Computed values

Ge<sub>3</sub>Si (P-6m2), indium on the silicon site, 1 in 8 / DFT-r2SCAN / lattice constant a: 3.978 Å / lattice constant c: 13.09 Å / mean distance from the doped site to its 4 nearest neighbours: 2.555 Å / change in volume per atom: 1.904 %
ZnO (zinc oxide) (F-43m), nitrogen on the oxygen site, 12.5% N / DFT-r2SCAN / lattice constant a: 4.560 Å / mean distance from the doped site to its 4 nearest neighbours: 1.932 Å / change in volume per atom: -0.261 %
TaW<sub>2</sub>Mo<sub>2</sub>N<sub>5</sub> (P3m1), carbon on the nitrogen site (next to 3 Mo and 3 W), 1 in 20 / DFT-PBE / lattice constant a: 2.897 Å / lattice constant c: 14.33 Å / mean distance from the doped site to its 6 nearest neighbours: 2.183 Å / change in volume per atom: 0.037 %
HfZr2N3 (P-3m1) / DFT-PBE / lattice constant a: 3.178 Å / lattice constant c: 16.45 Å
NaZnSb (sodium zinc antimonide) (P4/nmm), gold on the zinc site, 1 in 8 / DFT-r2SCAN / lattice constant a: 4.395 Å / lattice constant c: 7.496 Å / mean distance from the doped site to its 4 nearest neighbours: 2.840 Å / change in volume per atom: -0.449 %
Al<sub>4</sub>P<sub>2</sub>AsSb (P1) / DFT-PBE / lattice constant a: 4.058 Å / lattice constant b: 7.026 Å / lattice constant c: 7.037 Å
SiGe (R3m), carbon on the germanium site (next to 1 Ge and 3 Si), 6.25% C / DFT-PBE / lattice constant a: 3.908 Å / lattice constant c: 38.29 Å / mean distance from the doped site to its 4 nearest neighbours: 2.084 Å / change in volume per atom: -3.930 %
Al<sub>4</sub>PAs<sub>3</sub> (Amm2), tin on the aluminum site (next to 2 As and 2 P), 1 in 32 / DFT-r2SCAN / lattice constant a: 3.988 Å / lattice constant b: 7.973 Å / lattice constant c: 11.27 Å / mean distance from the doped site to its 4 nearest neighbours: 2.596 Å / change in volume per atom: 0.613 %